Simulation summary

1. w-AlN, complex of a titanium dopant on an aluminum site and a calcium dopant on an aluminum site (Ti(Al)–Ca(Al)), charge -1, spin 1/2, about Cs symmetry, nucleus: Al with 4 N at 1.83 to 1.90 Å, 3.1 Å from the atom with the most spin, mean of 2 alike: PBEsol on HSE06 geometries (remark: the isotropic part lacks core polarization) ²⁷Al isotropic hyperfine coupling constant 20.7 MHz, ²⁷Al anisotropic hyperfine constant b (A∥ = a + 2b) 0.75 MHz